{"compound": "a-Ga-Zn-O (cation ratio Ga:Zn = 2:1)", "system": "Ga atom (bonded to 5 O; 3.51 Å from the defect) at an O vacancy holding one H (charge -1; as H on metal; the missing O was bonded to 2 Ga and 1 Zn; nearest metals Ga at 1.6 Å, Zn at 1.8 Å, Ga at 3.1 Å, Zn at 3.4 Å and Ga at 3.5 Å)", "method": "r2SCAN meta-GGA", "remark": "such values missed their lab check; a learned potential made the glass; metals trap two of the electrons", "⁷¹Ga NMR quadrupolar coupling parameter C_Q [MHz]": -14.8, "asymmetry parameter η of the electric field gradient tensor": 0.82}